Simulation summary

According to OFR2, orthorhombic TiIr2 (space group #65) has an E_form of -0.82 eV per atom. At the MACE-MPA-0 (machine-learned potential) level, orthorhombic LiGeNO (space group #59) shows an E_form of -1.07 eV per atom. According to OFR2, monoclinic CaMg5AlGa (space group #15) has an E_form of -0.12 eV per atom. According to PBEsol, tetragonal Ba2PdF6 (space group #139) (remark: doubtful: a missing or small moment may come from starting with too little spin, or none) has an E_form of -2.92 eV per atom. According to r2SCAN, Ni2MoGe2Si4 (space group C222) has an E_form of 0.13 eV per atom. At the PBEsol level, trigonal FeMnCo2Pd8 (space group #162) shows an E_form of 0.00 eV per atom. According to HSE06, cubic Mn2CoAl (space group #216) (remark: doubtful: it includes the strain energy of another functional's geometry) has an E_form of -0.05 eV per atom. At the PBEsol level, triclinic Mg2ZnAl (space group #1) shows an E_form of -0.03 eV per atom. At the TPSS level, Hg3ZrSe2Br6 (space group P21/c) (remark: doubtful: it includes the strain energy of another functional's geometry) shows an E_form of -0.85 eV per atom. According to HSE06, monoclinic Sr2CaB2Se6 (space group #12) has an E_form of -1.20 eV per atom. At the PBEsol level, rhombohedral Cd7BeSeTe7 (space group #160) shows an E_form of -0.36 eV per atom. At the r2SCAN level, Sc6NiZn5 (space group Immm) shows an E_form of -0.43 eV per atom. According to r2SCAN, monoclinic In4GaAlAs6 (space group #8) has an E_form of -0.42 eV per atom. According to r2SCAN, rhombohedral Cd7S2SeTe4 (space group #160) has an E_form of -0.48 eV per atom. According to optB88-vdW, WMo2Ni (space group R-3m) (remark: doubtful: it includes the strain energy of another functional's geometry) has an E_form of 0.31 eV per atom. At the r2SCAN level, orthorhombic perovskite YbGaO3 (remark: doubtful: a missing or small moment may come from starting with too little spin, or none) shows an E_form of -2.64 eV per atom. According to PBEsol, orthorhombic Cu2ZnSiSe4 (copper zinc silicon selenide) (space group #31) has an E_form of -0.38 eV per atom. At the vdW-DF3-opt2 level, MgZn4S4Se (space group Imm2) shows an E_form of -1.00 eV per atom. At the r2SCAN+rVV10 level, Au4In (space group Imma) shows an E_form of -0.09 eV per atom. According to PBEsol, tetragonal HfW2CrN2 (space group #99) has an E_form of -0.75 eV per atom. At the MACE-MPA-0 (machine-learned potential) level, trigonal RuNi2Al3 (space group #164) shows an E_form of -0.67 eV per atom. At the PBEsol level, rhombohedral CsRuO3 (space group #166) shows an E_form of -1.29 eV per atom. In experiments on Li2O2 (hexagonal, P63/mmc), the formation enthalpy is -636 kJ/mol. According to PBEsol, hexagonal LiO (lithium peroxide) (space group #194) (wurtzite input cell) has an E_form of -0.92 eV per atom. At the r2SCAN level, tetragonal GdVO4 (gadolinium vanadate) (space group #125) (remark: doubtful: it includes the strain energy of another functional's geometry) shows an E_form of -3.21 eV per atom. At the r2SCAN level, triclinic BaK2GeSSe3 (space group #1) shows an E_form of -1.36 eV per atom. According to HSE06, monoclinic Pb2HgSe2Te (space group #8) (remark: doubtful: it includes the strain energy of another functional's geometry) has an E_form of -0.38 eV per atom. At the PBEsol level, tetragonal Au2CuPbTe4 (space group #121) shows an E_form of -0.02 eV per atom. At the r2SCAN level, tetragonal SrCuO2 shows an E_form of -1.96 eV per atom. At the PBEsol level, Pb4SnS4Te (space group R3m) shows an E_form of -0.49 eV per atom. At the PET-OMat-S (machine-learned potential) level, tetragonal WAlGe (space group #107) shows an E_form of -0.02 eV per atom. According to HSE06, tetragonal Ti4VAl3 (space group #139) has an E_form of -0.37 eV per atom. According to PET-OMat-S (machine-learned potential), Pd5Ag2Se (space group I4mm) has an E_form of -0.08 eV per atom.